Task: estimate the r2SCAN result for a neutral Sc self-interstitial in Sc$_4$O$_3$S$_3$ in R32 (calculated in a cell of 30 atoms).
Answer: greatest distance moved by any host atom 0.562 Å

Q: What does PBE give for a neutral interstitial H atom in wurtzite aluminium arsenide (calculated in a cell of 36 atoms)?
A: The greatest distance moved by any host atom is 0.516 Å.

Q: What does r2SCAN give for a neutral Pt self-interstitial in Pt$_5$La in P6/mmm (calculated in a cell of 36 atoms)?
A: The greatest distance moved by any host atom is 0.461 Å.

Task: estimate the PBEsol result for the neutral O vacancy (site 3 of 3) in zinc metasilicate in C2/m (calculated in a cell of 30 atoms).
Answer: greatest distance moved by any host atom 0.673 Å

Task: estimate the PBE result for a neutral S self-interstitial in Pb$_3$SSe$_2$ in Immm (calculated in a cell of 30 atoms).
Answer: greatest distance moved by any host atom 0.996 Å

Task: estimate the r2SCAN result for a neutral interstitial O atom in AlB2-type titanium diboride in P6/mmm (calculated in a cell of 24 atoms).
Answer: greatest distance moved by any host atom 0.214 Å

Task: estimate the PBE result for a neutral interstitial Li atom in ordered Sn$_{0.25}$Ge$_{0.75}$ in P$\bar{4}$m2 (calculated in a cell of 32 atoms).
Answer: greatest distance moved by any host atom 0.050 Å

Task: estimate the LDA result for a neutral interstitial H atom in Al$_6$NbTi in C2/m (calculated in a cell of 24 atoms).
Answer: greatest distance moved by any host atom 0.083 Å

Q: What does r2SCAN give for a neutral interstitial O atom in C15 Zn$_2$Hf in Fd$\bar{3}$m (calculated in a cell of 24 atoms)?
A: The greatest distance moved by any host atom is 0.347 Å.

Q: What does PBEsol give for a neutral Pd self-interstitial in NiPdSi$_4$ in R$\bar{3}$m (calculated in a cell of 24 atoms)?
A: The greatest distance moved by any host atom is 2.388 Å.

Q: What does PBE+D3(BJ) give for a neutral interstitial Li atom in 2H-molybdenum(IV) selenide in P6$_3$/mmc (calculated in a cell of 24 atoms)?
A: The greatest distance moved by any host atom is 0.986 Å.

Q: What does rVV10 give for a neutral H interstitial in FeNbS4 in P-6m2 (24-atom cell)?
A: The greatest distance moved by any host atom is 0.140 Å.

Q: What does PBE give for a neutral interstitial H atom in GeC$_7$ in P$\bar{4}$3m (calculated in a cell of 64 atoms)?
A: The greatest distance moved by any host atom is 0.466 Å.

Task: estimate the LDA result for a neutral interstitial O atom in ordered Al$_{0.75}$In$_{0.25}$N in Pm$\bar{3}$m (calculated in a cell of 32 atoms).
Answer: greatest distance moved by any host atom 0.678 Å

Q: What does r2SCAN give for a neutral Ga self-interstitial in GaBPAs in P3m1 (calculated in a cell of 36 atoms)?
A: The greatest distance moved by any host atom is 1.394 Å.

Q: What does PBEsol give for a neutral H interstitial in MgZnGeO4 in Imma (28-atom cell)?
A: The greatest distance moved by any host atom is 0.375 Å.

Q: What does PBEsol give for the neutral N vacancy (site 6 of 8) in Sn$_3$GeSi$_2$N$_8$ in Pm (calculated in a cell of 28 atoms)?
A: The greatest distance moved by any host atom is 0.786 Å.

Task: estimate the PBE result for a neutral interstitial N atom in fcc aluminium (calculated in a cell of 27 atoms).
Answer: greatest distance moved by any host atom 0.120 Å

Task: estimate the PBEsol result for a neutral O self-interstitial in rutile-type silicon dioxide (calculated in a cell of 24 atoms).
Answer: greatest distance moved by any host atom 0.793 Å

Q: What does r2SCAN give for a neutral Ti self-interstitial in FeB-type titanium monosilicide (calculated in a cell of 32 atoms)?
A: The greatest distance moved by any host atom is 2.246 Å.

Task: estimate the PBE+D3(BJ) result for a neutral Se self-interstitial in CdI2-type platinum(IV) selenide (calculated in a cell of 27 atoms).
Answer: greatest distance moved by any host atom 1.978 Å

Task: estimate the PBEsol result for a neutral interstitial N atom in Ga$_5$Pd in I4/mcm (calculated in a cell of 24 atoms).
Answer: greatest distance moved by any host atom 0.283 Å

Task: estimate the PBE result for a neutral interstitial Li atom in Ta$_2$HfMgO$_8$ in P2 (calculated in a cell of 24 atoms).
Answer: greatest distance moved by any host atom 0.161 Å

Q: What does PBEsol give for a neutral As self-interstitial in AlInPAs in R3m (biaxially strained by -1.5% in the (0001) plane (ordered-cell indices), supercell of 28 atoms)?
A: The greatest distance moved by any host atom is 1.157 Å.